Computed values

- Sn$_3$Ge$_7$Pb$_6$ in No. 160: mBEEF (remark: doubtful: it includes the strain energy of another functional's geometry) formation energy 0.2 eV/atom
- B$_2$SbAs in No. 115: PBEsol bulk modulus B$_0$ 121 GPa
- Ta5Ga6 in Cmmm, at 10 GPa: r²SCAN cell volume per atom 15 A^3/atom
- In$_7$AlSb$_8$ in No. 25: PBEsol (remark: doubtful) density of states within about 0.4 eV of the Fermi energy 0.449 states/eV per atom